PBEsol + non-self-consistent spin-orbit coupling on rescaled r2SCAN geometries run on cubic osmium monosilicide (OsSi) in Pm-3m (remark: not checked against measurements) finished: bulk ballistic conductance per unit area along [100] at room temperature = 0.355 ×10¹⁵ S/m²
PBEsol on rescaled r2SCAN geometries run on tetragonal diplatinum silicide (Pt2Si) in I4/mmm (remark: not checked against measurements) finished: bulk ballistic conductance per unit area along [100] at room temperature = 0.500 ×10¹⁵ S/m²
PBEsol + non-self-consistent spin-orbit coupling on rescaled r2SCAN geometries run on hexagonal Al3Ir in P63/mmc (remark: not checked against measurements) finished: bulk ballistic conductance per unit area along [1-210] at room temperature = 0.267 ×10¹⁵ S/m²
PBEsol on rescaled r2SCAN geometries run on trigonal Cu2Al3 in P-3m1 (remark: not checked against measurements) finished: bulk ballistic conductance per unit area along [0001] at room temperature = 0.572 ×10¹⁵ S/m²